Relaxed structures from a DFT study of these cases:
- bulk polar (Pca21) Hf0.5Zr0.5O2; ordered alloy, stress-free
- bulk hcp Ru; stress-free
- a shorted capacitor of polar (Pca21) Hf0.5Zr0.5O2 (111) between Ru(0001) electrodes; 6 cation planes thick, ordered alloy, hcp Ru strained to fit the film, abrupt single-domain model

They can include metastable forms, forms that only their symmetry keeps from distorting, and reference structures, such as a clean host or a free molecule. Many lattices were held, and may come from another functional. Learned potentials proposed many of the starting structures, and made any amorphous part.

A periodic stack of film and electrode (12 Hf, 48 O, 35 Ru, 7 Ta and 12 Zr atoms), relaxed in r2SCAN+rVV10 with its third lattice vector free:
114
Lattice="-3.4862 6.227 0 -7.2698 0 0 0.7574 0.6336 31.0796" pbc="T T T"
Hf -8.953 3.244 0.143
O -3.54 2.022 0.497
O -9.032 5.427 0.908
O -6.935 2.952 0.964
O -0.64 0.416 1.705
O -4.604 3.784 1.938
O -6.812 6.255 2.068
O -1.867 3.236 2.249
Hf -3.561 2.071 2.715
O -5.475 1.192 2.804
Zr -7.279 2.124 2.855
Zr -8.667 5.306 2.956
Hf -5.168 5.375 3.053
O -6.95 4.14 3.505
O -1.753 1.251 3.803
O -3.216 5.133 3.879
O -4.089 2.556 4.635
O -8.087 5.859 4.971
O -6.83 2.153 5.076
O -5.352 5.359 5.198
O -1.69 3.32 5.713
Hf -7.012 4.175 5.709
Zr -3.494 4.248 5.801
Zr -1.403 1.194 5.885
Hf -5.155 1.283 5.992
O -10.44 6.26 6.451
O -3.21 1.033 6.833
O -5.211 3.375 6.758
O -7.558 4.655 7.617
O -0.829 1.749 7.917
O -3.035 4.273 8.024
O -5.35 1.252 8.133
Hf -3.227 6.298 8.649
O -5.171 5.437 8.666
Zr -4.886 3.316 8.85
Zr -6.975 6.373 8.751
Hf -8.638 3.396 8.951
O -3.178 2.155 9.412
O -8.695 5.504 9.711
O -6.691 3.131 9.79
O -0.294 0.549 10.569
O -4.316 3.871 10.873
O -6.508 6.391 10.968
O -1.562 3.365 11.081
O -5.171 1.335 11.64
Hf -3.225 2.186 11.613
Zr -6.991 2.253 11.711
Zr -8.359 5.441 11.791
Hf -4.839 5.524 11.901
O -6.655 4.255 12.367
O -1.45 1.421 12.696
O -2.879 5.234 12.71
O -3.781 2.67 13.539
O -7.672 6.037 13.783
O -6.557 2.285 13.943
O -5.036 5.497 14.044
Hf -6.68 4.324 14.559
Zr -3.284 4.343 14.665
Hf -4.881 1.343 14.836
Zr -1.038 1.335 14.826
O -8.604 3.62 14.902
O -10.085 6.334 15.133
O -5.023 3.488 15.795
O -2.967 1.673 15.997
Ta -8.252 4.149 17.178
Ta -2.887 6.06 17.227
Ta -6.171 2.441 17.514
Ta -3.531 3.239 17.511
Ta -5.493 4.994 17.473
Ta -4.059 0.48 17.573
Ta -1.495 1.462 17.725
Ru -2.419 4.469 19.679
Ru -5.682 0.885 19.776
Ru -7.669 2.726 19.788
Ru -5.066 3.57 19.821
Ru -7.115 5.32 19.761
Ru -4.469 6.192 19.795
Ru -3.055 1.798 19.856
Ru -4.124 0.592 21.886
Ru -1.477 1.487 21.891
Ru -6.153 2.376 21.886
Ru -3.508 3.297 21.886
Ru -8.197 4.17 21.91
Ru -5.566 5.057 21.897
Ru -2.929 5.935 21.889
Ru -5.671 0.893 24.004
Ru -3.031 1.788 23.981
Ru -7.703 2.689 24.003
Ru -5.076 3.564 23.984
Ru -2.452 4.475 24.008
Ru -7.111 5.337 24.002
Ru -4.473 6.242 24.012
Ru -4.091 0.617 26.079
Ru -1.497 1.482 26.136
Ru -6.15 2.389 26.082
Ru -3.519 3.283 26.078
Ru -8.2 4.151 26.143
Ru -5.538 5.048 26.115
Ru -2.939 5.947 26.169
Ru -5.552 0.998 28.142
Ru -3.024 1.77 28.114
Ru -5.048 3.564 28.09
Ru -7.087 5.319 28.095
Ru -7.69 2.62 28.158
Ru -2.503 4.454 28.211
Ru -4.562 6.209 28.233
O -7.044 5.079 30.069
O -4.914 1.73 30.246
O -0.344 2.262 30.219
O -2.541 4.828 30.321
O -4.71 5.986 30.607
Zr -3.1 0.642 30.949
Zr -4.446 3.832 30.931
Hf -2.782 6.835 30.914

A periodic stack of film and electrode (12 Hf, 48 O, 35 Ru, 7 Ta and 12 Zr atoms), relaxed in r2SCAN+rVV10 with its third lattice vector free:
114
Lattice="-3.4862 6.227 0 -7.2698 0 0 1.2597 -0.5993 31.2849" pbc="T T T"
Zr -5.161 3.16 0.086
Hf -8.933 3.21 0.222
O -3.461 1.967 0.558
O -9.011 5.394 0.874
O -6.983 3.009 0.992
O -0.627 0.381 1.649
O -4.539 3.757 1.992
O -6.784 6.184 2.048
O -1.861 3.221 2.305
O -5.45 1.183 2.718
Hf -3.513 1.996 2.793
Zr -7.268 2.078 2.909
Zr -8.64 5.278 2.991
Hf -5.142 5.352 3.099
O -6.907 4.096 3.508
O -1.738 1.194 3.801
O -3.191 5.159 3.883
O -4.082 2.537 4.64
O -8.026 5.87 4.921
O -6.804 2.103 5.055
O -5.322 5.328 5.222
O -8.936 3.302 5.646
Hf -6.99 4.139 5.735
Zr -3.479 4.219 5.847
Zr -1.378 1.168 5.949
Hf -5.137 1.249 6.045
O -6.902 0 6.449
O -3.195 1.03 6.829
O -5.216 3.324 6.753
O -7.577 4.656 7.592
O -0.763 1.763 7.875
O -3.015 4.225 7.99
O -5.323 1.218 8.166
O -5.155 5.432 8.561
Hf -6.995 0.031 8.686
Zr -3.487 0.101 8.804
Zr -4.865 3.299 8.881
Hf -8.624 3.374 8.988
O -3.119 2.117 9.391
O -8.713 5.443 9.716
O -6.677 3.16 9.781
O -0.33 0.564 10.533
O -4.218 3.93 10.769
O -3.014 0.086 10.935
O -8.796 3.348 11.117
O -5.154 1.31 11.51
Hf -3.211 2.153 11.593
Zr -6.979 2.21 11.732
Zr -8.334 5.397 11.846
Hf -4.824 5.478 11.965
O -6.554 4.226 12.378
O -1.482 1.34 12.657
O -2.879 5.373 12.747
O -3.913 2.833 13.325
O -4.126 -0.161 13.733
O -6.558 2.184 13.861
O -4.99 5.511 14.143
O -8.589 3.559 14.313
Hf -6.7 4.287 14.578
Zr -3.192 4.269 14.701
Zr -1.031 1.318 14.765
Hf -4.858 1.384 14.791
O -6.489 0.124 15.342
O -2.929 1.758 15.41
O -5.013 3.398 15.474
Ru -5.882 0.439 17.393
Ru -3.083 1.417 17.443
Ru -7.815 2.369 17.479
Ru -5.195 3.253 17.496
Ru -2.516 4.086 17.547
Ru -7.267 4.957 17.456
Ru -4.621 5.856 17.512
Ru -2.686 -0.087 19.52
Ru -0.054 0.82 19.519
Ru -4.72 1.689 19.474
Ru -2.085 2.576 19.546
Ru -6.758 3.499 19.542
Ru -4.118 4.369 19.546
Ru -8.77 5.271 19.552
Ru -1.12 -0.369 21.631
Ru -5.775 0.537 21.633
Ru -3.182 1.398 21.613
Ru -7.814 2.3 21.629
Ru -5.199 3.178 21.627
Ru -2.576 4.073 21.647
Ru -7.226 4.965 21.658
Ru -2.663 -0.054 23.746
Ru -4.712 1.716 23.722
Ru -2.081 2.578 23.745
Ru -4.156 4.352 23.732
Ru -0.058 0.831 23.761
Ru -6.744 3.45 23.764
Ru -8.796 5.269 23.754
Ru -0.977 -0.398 25.844
Ru -3.228 1.491 25.84
Ru -2.675 3.962 25.814
Ru -7.191 4.936 25.762
Ru -5.785 0.678 25.853
Ru -0.595 2.308 25.966
Ru -5.194 3.208 25.974
Ta -8.922 5.265 27.606
Ta -2.527 0.005 27.691
Ta -6.699 3.518 28.264
Ta -0.046 0.9 28.468
Ta -2.136 2.724 28.52
Ta -4.589 1.465 28.558
Ta -4.186 4.362 28.579
O -6.662 3.853 30.2
O 0.115 0.927 30.476
O -2.026 3.482 30.519
O -4.429 0.651 30.558
O -4.222 4.629 30.738
Hf -2.217 5.536 31.081
Zr -2.581 -0.588 31.151
